Simulation summary

Ga5InSb6 (P1, #1), neutral vacant Sb site (site 2 of 6), 24-atom simulation cell
functional: PBEsol
theoretical gap between filled and empty levels: 0.000 eV

AlRu4Hf3 (R-3m, #166), W on the Hf site (14-fold site), substitution level 1/12
functional: r2SCAN+D3(BJ)+SOC
density of states within about 0.4 eV of the Fermi level: 0.290 states/eV per atom

IrVO5 (C2/c, #15), neutral vacant O site (site 2 of 3), 28-atom simulation cell
functional: r²SCAN
mean outward shift of the defect site's first shell of neighbours: -0.259 Å
largest shift of a host atom: 0.515 Å

ZrV2O7 (Pa-3), Pt substituting for Zr, 1 in 4
functional: r²SCAN
substitution energy: 10.26 eV

WRh3 (P63/mmc), Ta substituting for W, 1 in 6
functional: WC
density of states within about 0.4 eV of the Fermi level: 0.689 states/eV per atom

GeC (P42/mnm, #136)
functional: HSE12
hole mass (harmonic mean over directions): 0.563 m_e

AlAu2Ti5(100) slab (I4/mmm, #139), thickness t = 6.0 Å
functional: HSEsol
work function: 4.14 eV

GaAgMgBa (R3m, #160)
functional: PBEsol
lattice constant a: 4.699 Å
lattice constant c: 17.18 Å